Calculated properties

alpha-alumina, H in an interstitial position next to an O self-interstitial, charge 0, spin 1/2, about C1 symmetry, nucleus: O with 4 Al at 1.84 to 2.00 Å, 2.18 Å from the atom with the most spin
functional: hybrid DFT (HSE06)
remark: this charge is never the stable one
net p spin on the atom (in its PAW sphere): 0.037 electrons

monoclinic hafnium oxide, substitutional C impurity at the O site next to a substitutional Si impurity at the Hf site, charge +1, spin 1/2, on the O site with 4 Hf at a mean 2.20 Å, about C1 symmetry, nucleus: O with 3 Hf at 2.06 to 2.14 Å, 2.7 Å from the atom with the most spin
functional: hybrid DFT (HSE06)
remark: this charge is never the stable one
net p spin on the atom (in its PAW sphere): 0.017 electrons

aluminum nitride (AlN), H in an interstitial position next to a N self-interstitial, charge -1, spin 1/2, about Cs symmetry, nucleus: N with 4 Al at 1.82 to 2.00 Å, 2.34 Å from the atom with the most spin
functional: hybrid DFT (HSE06)
remark: this charge is never the stable one
net p spin on the atom (in its PAW sphere): 0.076 electrons

HZO (HfZrO<sub>4</sub>) (Pc), substitutional Ga impurity at the Hf site, polar orthorhombic phase, Hf and Zr in alternate (001) planes, charge +1, spin 1, about C1 symmetry, nucleus: O with 2 Hf at 2.09 to 2.19 Å, 1 Zr at 2.24 Å and 1 O at 2.26 Å, 5.03 Å from the atom with the most spin
functional: hybrid DFT (HSE06)
remark: a lower, rearranged state exists
net p spin on the atom (in its PAW sphere): 0.320 electrons

alpha-quartz silica (P3<sub>2</sub>21), substitutional B impurity at the Si site next to a substitutional C impurity at the O site, charge 0, spin 1/2, about C1 symmetry, nucleus: O with 1 B at 1.36 Å and 1 Si at 1.62 Å, 2.55 Å from the atom with the most spin
functional: hybrid DFT (HSE06)
net p spin on the atom (in its PAW sphere): 0.014 electrons

hafnium silicate (HfSiO<sub>4</sub>) (I4<sub>1</sub>/amd), O vacancy next to an O vacancy, charge -3, spin 1/2, about C1 symmetry, nucleus: O with 1 Si at 1.62 Å and 2 Hf at 2.09 to 2.26 Å, 2.26 Å from the atom with the most spin
functional: hybrid DFT (HSE06)
net p spin on the atom (in its PAW sphere): 0.015 electrons

beta-Si3N4 (P63/m), interstitial Fe, charge 0, spin 1, about S6 symmetry, nucleus: N with 3 Si at 1.74 to 1.75 Å, 2.48 Å from the atom with the most spin, mean of 6 alike
functional: hybrid DFT (HSE06)
net p spin on the atom (in its PAW sphere): 0.006 electrons

monoclinic gallium oxide, substitutional Mg impurity at the Ga site, charge +1, spin 1, on the Ga site with 6 O at a mean 2.00 Å, about C1 symmetry, nucleus: O with 3 Ga at 1.90 to 2.05 Å, 4.64 Å from the atom with the most spin
functional: hybrid DFT (HSE06)
net p spin on the atom (in its PAW sphere): 0.338 electrons

wurtzite GaN (P63mc), Al on Ga's site next to interstitial N, charge +1, spin 1, about Cs symmetry, nucleus: N with 1 N at 1.26 Å, 1 Al at 1.90 Å and 1 Ga at 1.98 Å, part of the defect, 1.26 Å from the atom with the most spin
functional: hybrid DFT (HSE06)
net p spin on the atom (in its PAW sphere): 0.540 electrons

bixbyite indium oxide (Ia-3), substitutional Mg impurity at the In site next to an O vacancy, charge +2, spin 1/2, on the In site with 6 O at a mean 2.19 Å, about C1 symmetry, nucleus: O with 1 Mg at 2.03 Å and 3 In at 2.19 to 2.36 Å, 2.44 Å from the atom with the most spin
functional: hybrid DFT (HSE06)
net p spin on the atom (in its PAW sphere): 0.260 electrons

disilicon dinitride oxide (Si<sub>2</sub>N<sub>2</sub>O) (Cmc2<sub>1</sub>), substitutional C impurity at the N site next to a N vacancy, charge -1, spin 1/2, about C1 symmetry, nucleus: O with 2 Si at 1.62 to 1.64 Å, 1.64 Å from the atom with the most spin
functional: hybrid DFT (HSE06)
net p spin on the atom (in its PAW sphere): 0.029 electrons

baddeleyite (zirconia), substitutional Ge impurity at the Zr site, charge -1, spin 1/2, about C1 symmetry, nucleus: O with 1 Ge at 1.84 Å and 2 Zr at 2.10 to 2.17 Å, 1.84 Å from the atom with the most spin
functional: hybrid DFT (HSE06)
remark: this charge is never the stable one
net p spin on the atom (in its PAW sphere): 0.063 electrons

BN (F-43m), interstitial N, charge 0, spin 1/2, about D2 symmetry, nucleus: N with 4 B at 1.53 to 1.58 Å, 2.24 Å from the atom with the most spin, mean of 4 alike
functional: hybrid DFT (HSE06)
net p spin on the atom (in its PAW sphere): 0.025 electrons